Relaxed structures from a DFT study of the gas-phase oxidative addition RuCl4 + H2O → RuH(OH)Cl4

They can include metastable forms and fragments. Learned potentials proposed many of the starting structures.

A free molecule (4 Cl, 2 H, 1 O and 1 Ru atoms, singlet), relaxed in ωB97X-D3(BJ):
8
pbc="F F F"
Ru -0.073 0.115 -0.139
Cl 0.242 -2.096 -0.086
Cl -2.364 -0.189 -0.181
Cl -1.579 0.073 2.363
Cl -0.268 2.289 -0.387
H -0.006 0.004 -1.681
O 1.786 0.327 0.034
H 2.262 -0.522 0.077

The reactants' complex (4 Cl, 2 H, 1 O and 1 Ru atoms, singlet), relaxed in ωB97X-D3(BJ):
8
pbc="F F F"
Ru 0.347 0.586 0.303
Cl -0.777 2.021 -0.871
Cl -0.622 -0.344 2.029
Cl 1.984 -0.494 -0.662
Cl 1.587 2.04 1.415
O -0.89 -0.891 -0.808
H -0.276 -1.491 -1.261
H -1.354 -1.427 -0.145

A free molecule (4 Cl, 2 H, 1 O and 1 Ru atoms, singlet), relaxed in ωB97X-D3(BJ):
8
pbc="F F F"
Ru 0.107 -0.15 0.016
Cl 1.243 -1.335 1.484
Cl 1.855 1.642 -0.38
Cl -1.319 0.687 -1.503
Cl 1.67 -0.592 -1.673
H -0.641 -1.477 -0.287
O -1.071 0.384 1.358
H -1.845 0.841 0.985
